Computed values

L21 Ni2TiIn (compare: mixture) was studied in LDA against the same mixture relaxed again, where its E(compound) − E(competing-phase mixture) in DFT-LDA equals 23 meV atom⁻¹.

Ta4AlC3 MAX phase (compare: mixture) was studied in LDA against the same mixture relaxed again, where its E(compound) − E(competing-phase mixture) in DFT-LDA equals 1 meV atom⁻¹.